Calculated properties

r2SCAN+D3(BJ) predicts that rhombohedral S5SeSn3 (R3) (-0.75% [11-20] uniaxial strain) has a strain energy of 0.497 meV/atom and an applied uniaxial stress (σ > 0 for tension) of -0.903 GPa. vdW-DF2 gives monoclinic hafnium(IV) nitride (C2/m) (ε_biax = -2.25% in the (001) plane, all other strains zero) a strain energy of 20.29 meV/atom and a ⟨σ_∥⟩ (tension positive) of -10.81 GPa. PET-OMAD-S (machine-learned potential) predicts that cubic beryllium telluride (F-43m) (ε_biax = +2.4% in the (110) plane, all other strains zero) has a strain energy of 11.13 meV/atom and a ⟨σ_∥⟩ (tension positive) of 3.185 GPa. PET-OMAD-S (machine-learned potential) gives orthorhombic AuBr2Cl2K2 (Cmmm) (-1% (001) biaxial strain) a strain energy of 0.639 meV/atom and a ⟨σ_∥⟩ (tension positive) of -0.346 GPa. DFT (LDA) gives tetragonal Al2AsP (P-4m2) (+2.4% [001] uniaxial strain) a strain energy of 3.098 meV/atom and an applied uniaxial stress (σ > 0 for tension) of 2.026 GPa. r2SCAN+D4 predicts that orthorhombic Ba4SeTe3 (Pmmm) (ε_biax = -2.4% in the (001) plane, all other strains zero) has a strain energy of 19.30 meV/atom and a ⟨σ_∥⟩ (tension positive) of -2.143 GPa. MACE-MPA-0 (machine-learned potential) gives In3Al2As3Sb2 (R3m) (+1.5% biaxial strain in the (10-10) plane) a strain energy of 3.400 meV/atom and a ⟨σ_∥⟩ (tension positive) of 1.208 GPa. DFT-PBEsol gives ilmenite-type magnesium metasilicate (+0.75% [1-100] uniaxial strain) a strain energy of 0.554 meV/atom and an applied uniaxial stress (σ > 0 for tension) of 2.671 GPa. PET-OMAD-S (machine-learned potential) predicts that trigonal O6Ru2Sr (P-31m) ([1-100], [0001] shear strain component = +0.75%) has a strain energy of 0.086 meV/atom and a shear stress component of 0.296 GPa. DFT-r2SCAN predicts that hexagonal cadmium selenide (+1% (10-10) biaxial strain) has a strain energy of 1.249 meV/atom and a ⟨σ_∥⟩ (tension positive) of 0.691 GPa. DFT-PBEsol gives rhombohedral Pb3Se2Sn2Te3 (R3m) ([1-100] axis strained by -2.4%, remaining dimensions unchanged) a strain energy of 4.999 meV/atom and an applied uniaxial stress (σ > 0 for tension) of -2.245 GPa. DFT-r2SCAN gives Mg3MoP4 (Pmn21) (+1% uniaxial strain along [100]) a strain energy of 0.324 meV/atom and an applied uniaxial stress (σ > 0 for tension) of 0.445 GPa. DFT-PBEsol predicts that rhombohedral AsClSr2 (R-3m) (+1% (0001) biaxial strain) has a strain energy of 1.227 meV/atom and a ⟨σ_∥⟩ (tension positive) of 0.646 GPa. PET-OMat-S+D3(BJ) (machine-learned potential) predicts that antiferroelectric potassium cyanide ([001], [100] shear strain component = +2.25%) has a strain energy of 0.291 meV/atom and a shear stress component of 0.144 GPa. PET-OMat-S (machine-learned potential) gives MnFe2Si (Fm-3m) (-1.6% biaxial strain in the (110) plane) a strain energy of 9.599 meV/atom and a ⟨σ_∥⟩ (tension positive) of -9.022 GPa. PET-OMat-S (machine-learned potential) gives trigonal MoN5Ta2W2 (P3m1) (+2.4% [0001] uniaxial strain) a strain energy of 7.877 meV/atom and an applied uniaxial stress (σ > 0 for tension) of 9.589 GPa. DFT-PBEsol predicts that triclinic AlAsIn3P2Sb (P1) (-1% [010] uniaxial strain) has a strain energy of 0.449 meV/atom and an applied uniaxial stress (σ > 0 for tension) of -0.532 GPa. DFT-PBEsol gives B1 potassium fluoride (-0.8% (111) biaxial strain) a strain energy of 0.611 meV/atom and a ⟨σ_∥⟩ (tension positive) of -0.433 GPa. r2SCAN+D3(BJ) predicts that In4Se5S (Cm) (-1.2% uniaxial strain along [010]) has a strain energy of 1.033 meV/atom and an applied uniaxial stress (σ > 0 for tension) of -1.100 GPa. DFT-PBEsol gives rhombohedral As4HgSc4Se (R3m) (-3% [11-20] uniaxial strain) a strain energy of 1.868 meV/atom and an applied uniaxial stress (σ > 0 for tension) of -0.767 GPa. MACE-MPA-0+D3(BJ) (machine-learned potential) predicts that trigonal Hf2S10Sn3 (P-3m1) ([11-20], [0001] shear strain component = +1.8%) has a strain energy of 0.263 meV/atom and a shear stress component of 0.214 GPa. PET-OMAD-S (machine-learned potential) gives orthorhombic Al2GaN4Sc (Pmm2) (+2% (001) biaxial strain) a strain energy of 5.385 meV/atom and a ⟨σ_∥⟩ (tension positive) of 3.732 GPa. BEEF-vdW predicts that α-gallium(III) nitride ([0001], [1-100] shear strain component = +1.5%) has a strain energy of 0.739 meV/atom and a shear stress component of 1.317 GPa. r2SCAN-L gives cubic aluminum orthovanadate (F-43m) (-2% (001) biaxial strain) a strain energy of 4.625 meV/atom and a ⟨σ_∥⟩ (tension positive) of -1.475 GPa.